We ran r²SCAN on K₃In₂Br₅ (space group I4/mmm) (under biaxial strain of -3.6% in the (100) plane, other dimensions fixed) and found that its theoretical minimum direct energy gap is 1.707 eV. When Ga₂Si₄O₁₁ (space group P1̄) (lattice fixed to that of Al₂Si₄O₁₁) is calculated with HSE06+D3, the theoretical minimum direct energy gap is 5.749 eV. When anti-Ruddlesden–Popper Ca₄Bi₂O is calculated with DFT-LDA, the theoretical minimum direct energy gap is 1.024 eV. We ran HSE on HfZrMo₄O₁₆ (space group C2) and found that its theoretical minimum direct energy gap is 4.415 eV and its median optical transition energy is 8.309 eV. We ran GW (G0W0 from r2SCAN) on K2CdTiO4 (space group I-4) (+3.38% shear strain between [001] and [110]) and found that its theoretical minimum direct energy gap is 5.100 eV. When C₁₇H₁₅NO₄ (space group P1) (at 4.5 GPa) is calculated with rVV10 (remark: doubtful: the cell isn't fully relaxed), the theoretical minimum direct energy gap is 2.030 eV. When Ga₄Al₄Se₇S (space group P3m1) (at 1.5 GPa) is calculated with r2SCAN+rVV10, the theoretical minimum direct energy gap is 1.543 eV. We ran B3LYP on Ag₂ZnSiSSe₃ (space group Cm) (under biaxial strain of -1.2% in the (001) plane) and found that its theoretical minimum direct energy gap is 2.317 eV. When MgZn₃S₃Se (space group Cm) is calculated with GW (G0W0 from HSE06), the theoretical minimum direct energy gap is 3.851 eV. We ran HSE on MgZn₆Te₇ (space group R3m) (under biaxial strain of +2.25% in the (112̄0) plane) and found that its theoretical minimum direct energy gap is 1.985 eV. We ran HSE on Hg₃HfSe₂Br₆ (space group P2₁/c) and found that its theoretical minimum direct energy gap is 3.076 eV. When Rn (space group Im-3m) is calculated with B1WC, the theoretical minimum direct energy gap is 6.213 eV. We ran HSE on GaBN₂ (space group P3m1) (under biaxial strain of +1% in the (0001) plane) and found that its theoretical minimum direct energy gap is 4.812 eV and its hole conductivity effective mass (directional harmonic mean) is 0.685 m0. When CdBAsO₅ (space group P3₁21) is calculated with GGA-PBEsol, the theoretical minimum direct energy gap is 1.553 eV. We ran r²SCAN on Pb₄Se₃Te (space group R3m) and found that its theoretical minimum direct energy gap is 1.444 eV. When Mg4S2SeTe (space group P3m1) (+2% biaxial strain in the (0001) plane, other dimensions held) is calculated with HSE06@PBE, the theoretical minimum direct energy gap is 2.253 eV.